First-principles data

Q: What does ωB97M-V//r2SCAN+rVV10 give for butanal adsorbed on a-TiO2 slab with 4.1 surface OH per nm² (cell footprint 1.46 nm²) (remark: not checked against measurements; one patch of a glass that a learned potential made)?
A: The adsorption energy of the intact molecule, negative when bound is -1.24 eV.

Q: What does rev-vdW-DF2//r2SCAN+rVV10 give for MoCl5 adsorbed on a full inhibitor layer of pentanenitrile (bound by BuCN → C5H8N* + ½ H2; 2.6 per nm²) on bare Mo(110) (1.54 nm² cell) (remark: not checked against measurements)?
A: The adsorption energy of the intact molecule, negative when bound is -1.72 eV.

Task: estimate the HSE06-D3(BJ)//r2SCAN+rVV10 result for tricarbonyl(trimethylenemethane)ruthenium adsorbed on a full inhibitor layer of 3-hexyne (bound by hexyne + H* → C6H11*; 3.0 per nm²), less one molecule per cell, on hydroxylated (-111) surface of monoclinic ZrO2, with 4.5 bridging OH groups per nm² (cell footprint 1.33 nm²) (remark: not checked against measurements; includes a rearrangement of the surface; the reference layer relaxed to a lower form).
Answer: adsorption energy of the intact molecule, negative when bound -0.57 eV

Q: What does optB88-vdW//r2SCAN+rVV10 give for bis(ethylbenzene)molybdenum adsorbed on a full inhibitor layer of butylphosphonic acid (bound by BuPO3H2 → PC4H10O3* + ½ H2; 5.4 per nm²), less one molecule per cell, on W(110) (clean surface) (cell footprint 1.48 nm²) (remark: not checked against measurements; the reference layer relaxed to a lower form)?
A: The adsorption energy of the intact molecule, negative when bound is -0.84 eV.

Q: What does ωB97M-V//r2SCAN+rVV10 give for tetrakis(dimethylamido)hafnium adsorbed on a full inhibitor layer of (dimethylamino)trimethylsilane (bound by SiMe3(NMe2) + H* → SiC3H9* + C2H7N; 0.7 per nm²) on methylated amorphous SiO2 with 2.8 Si-CH3/nm² and 1.4 OH/nm² (model of SiOCH) (cell footprint 1.45 nm²) (remark: not checked against measurements; one patch of a glass that a learned potential made; the slab may have a lower form)?
A: The adsorption energy of the intact molecule, negative when bound is -0.96 eV.

Task: estimate the r2SCAN+rVV10 result for MoO2Cl2 adsorbed on a full inhibitor layer of thiophene (bound by thiophene → C4H3S* + ½ H2; 3.9 per nm²), less one molecule per cell, on pristine (100) surface of TiN (cell footprint 1.78 nm²) (remark: not checked against measurements; its electronic state is in doubt).
Answer: adsorption energy of the intact molecule, negative when bound -4.29 eV

Task: estimate the HSE06-D3(BJ)//r2SCAN+rVV10 result for dimethylbis(methylcyclopentadienyl)hafnium adsorbed on β-Si3N4(0001) with 6.0 OH and 6.0 NH per nm² (1.50 nm² cell) (remark: not checked against measurements; the slab has a lower form).
Answer: adsorption energy of the intact molecule, negative when bound -0.85 eV

Task: estimate the ωB97M-V//r2SCAN+rVV10 result for tricarbonyl(trimethylenemethane)ruthenium adsorbed on a full inhibitor layer of aniline (bound by aniline + OH* → C6H6N* + H2O; 4.2 per nm²), less one molecule per cell, on amorphous HfO2 with 6.7 OH per nm² (1.19 nm² cell) (remark: not checked against measurements; one patch of a glass that a learned potential made).
Answer: adsorption energy of the intact molecule, negative when bound -0.69 eV

Q: What does optB88-vdW//r2SCAN+rVV10 give for tricarbonyl(2,3-dimethylbutadiene)ruthenium adsorbed on a full inhibitor layer of (dimethylamino)trimethylsilane (bound by SiMe3(NMe2) → SiC5H14N* + ½ H2; 1.9 per nm²), less one molecule per cell, on Ru(0001) (clean surface) (cell footprint 1.57 nm²) (remark: not checked against measurements)?
A: The adsorption energy of the intact molecule, negative when bound is -3.54 eV.

Q: What does HSE06-D3(BJ)//r2SCAN+rVV10 give for HfCl4 adsorbed on a full inhibitor layer of (dimethylamino)trimethylsilane (bound by SiMe3(NMe2) + H* → SiC3H9* + C2H7N; 2.5 per nm²) on a-Si2N2O with NH2, OH and NH surface densities of 1.7, 3.4 and 3.4 nm⁻² (cell footprint 1.18 nm²) (remark: not checked against measurements; one patch of a glass that a learned potential made; the slab has a lower form)?
A: The adsorption energy of the intact molecule, negative when bound is -0.68 eV.

Task: estimate the r2SCAN+rVV10 result for HfCl4 adsorbed on a full inhibitor layer of butylphosphonic acid (bound by BuPO3H2 → PC4H10O3* + ½ H2; 5.4 per nm²), less one molecule per cell, on Cu(111) (clean surface) (cell footprint 1.48 nm²) (remark: not checked against measurements; the adsorbed precursor has a lower state, perhaps behind a barrier; the reference layer relaxed to a lower form).
Answer: adsorption energy of the intact molecule, negative when bound -0.32 eV

Q: What does r2SCAN+rVV10 give for MoO2Cl2 adsorbed on OH-terminated a-MoO3 (4.1 OH/nm²) as a model for molybdenum native oxide (cell footprint 1.46 nm²) (remark: not checked against measurements; one patch of a glass that a learned potential made)?
A: The adsorption energy of the intact molecule, negative when bound is -0.94 eV.

Task: estimate the HSE06-D3(BJ)//r2SCAN+rVV10 result for Mo(CO)6 adsorbed on a full inhibitor layer of bis(dimethylamino)dimethylsilane (bound by SiMe2(NMe2)2 + H* → SiC4H12N* + C2H7N; 1.8 per nm²) on a-Al2O3 slab with 7.2 surface OH per nm² (cell footprint 1.11 nm²) (remark: not checked against measurements; one patch of a glass that a learned potential made; the slab has a lower form).
Answer: adsorption energy of the intact molecule, negative when bound -0.59 eV

Task: estimate the rev-vdW-DF2//r2SCAN+rVV10 result for Si2H6 adsorbed on clean Si0.5Ge0.5(100)-p(2×2) with buckled dimers (cell footprint 1.22 nm²) (remark: not checked against measurements; one random arrangement of the alloy).
Answer: adsorption energy of the intact molecule, negative when bound -0.53 eV

Q: What does optB88-vdW//r2SCAN+rVV10 give for MoCl5 adsorbed on a full inhibitor layer of trimethoxy(propyl)silane (bound by Si(nPr)(OMe)3 → SiC5H13O2* + CH3O*; 1.3 per nm²), less one molecule per cell, on bare C54-TiSi2(001) (1.57 nm² cell) (remark: not checked against measurements; the slab has a lower form)?
A: The adsorption energy of the intact molecule, negative when bound is -7.58 eV.

Task: estimate the r2SCAN+rVV10 result for tricarbonyl(trimethylenemethane)ruthenium adsorbed on a full inhibitor layer of ethanol (bound by EtOH → C2H5O* + ½ H2; 5.4 per nm²), less one molecule per cell, on bare Co(0001) (1.47 nm² cell) (remark: not checked against measurements; the reference layer relaxed to a lower form).
Answer: adsorption energy of the intact molecule, negative when bound -0.52 eV